Computed values

## free-standing (111) slab of polar orthorhombic (Pca21) Hf0.5Zr0.5O2 with 2 cation layers, polar along c, Hf and Zr ordered in alternate layers, after adsorption of 4 H2O on each face of the 45 Å² cell
r²SCAN+rVV10 results
remark: not checked against measurements
d_avg(OH–cation) for 2-fold coordination at the positive polar surface: 2.21 angstrom
avg. Bader partial charge of OH (bound to 2 cations, positive polar surface): -0.71 e
d_avg(OH–cation) for 3-fold coordination at the positive polar surface: 2.30 angstrom
avg. Bader partial charge of OH (bound to 3 cations, positive polar surface): -0.70 e
average bond length of H2O coordinated to 1 cation on the positively polarized surface: 2.39 angstrom
mean q_Bader of H2O bound to 1 cation (P+ surface): -0.02 e

## free-standing (111) slab of polar orthorhombic (Pca21) HfO2 with 5 cation layers, top and bottom surfaces each with 6 adsorbed H2O per 45 Å² cell, polar direction c
r²SCAN+rVV10 results
remark: not checked against measurements
d_avg(OH–cation) for 2-fold coordination at the positive polar surface: 2.15 angstrom
avg. Bader partial charge of OH (bound to 2 cations, positive polar surface): -0.69 e
d_avg(OH–cation) for 3-fold coordination at the positive polar surface: 2.29 angstrom
avg. Bader partial charge of OH (bound to 3 cations, positive polar surface): -0.70 e
mean Bader charge of H2O bound to no cations (at the polarization's positive face): -0.02 e
average bond length of H2O coordinated to 1 cation on the positively polarized surface: 2.39 angstrom

## free-standing ZrO2 slab (parent phase: tetragonal P42/nmc, orientation: (101), cation layers: 5), Miller indices referred to a 3.6 × 3.6 × 5.2 Å cell, 1 HCl adsorbed per 45 Å² surface cell on each side
r²SCAN+rVV10 results
remark: not checked against measurements
mean metal–ligand bond length of surface OH species attached to 2 metal centres: 2.26 angstrom
mean Bader charge of surface μ_2-OH: -0.72 e